Within r2SCAN, Cu2MnSiSe4 (I-42m) is found to have a largest on-site spin moment of 4.368 μ_B.

Within LDA, MgVI4 (C2/m) (120-degree spiral spin configuration) is found to have a largest on-site spin moment of 2.614 μ_B and an energy with respect to the calculation started from parallel spins of -9.891 meV per V atom.

BaCrF6 (R-3m) (spins alternating (0001) planes) was studied in r2SCAN, where its largest on-site spin moment equals 1.995 μ_B and its energy relative to the FM-initialized state equals 39.29 meV per Cr atom.

Np2Se5 (P42/nmc) was studied in rVV10 (remark: doubtful: the k-mesh, or the interpolation on it, may be too coarse), where its largest on-site spin moment equals 3.191 μ_B.

VTe (Cmcm) (-1.2% uniaxial deformation along [100]) was studied in r2SCAN, where its largest on-site spin moment equals 2.296 μ_B.

SrInVF6 (P312) (lattice fixed to that of CaInVF6) was studied in PBEsol, where its largest on-site spin moment equals 1.838 μ_B.

NiNa2CuO4 (P2/m) was studied in HSE06, where its largest on-site spin moment equals 0.975 μ_B.

Within PBEsol, GdSbO4 (I41/a) is found to have a largest on-site spin moment of 6.881 μ_B.

Within HSE12s, SrFeSb2O6 (R3) (lattice fixed to that of CaFeSb2O6) is found to have a largest on-site spin moment of 3.707 μ_B.

Within WC, Ca2CoZnO2S2 (P3m1) is found to have a largest on-site spin moment of 2.172 μ_B.

Within r2SCAN, Rh2O3(II)-type Fe2O3 (Pbcn) (-0.75% (100) biaxial strain) is found to have a largest on-site spin moment of 4.177 μ_B, an energy difference ΔE with respect to the unstrained lattice of 1.118 meV/atom and a direction-averaged in-plane stress σip (positive for tension) of -2.269 GPa. When unstrained Fe2O3 (α, R-3c) is measured, the ordered moment is 4.9 μB (for Fe).

CaNi3SiGe3O12 (R-3) was studied in rSCAN, where its largest on-site spin moment equals 1.671 μ_B.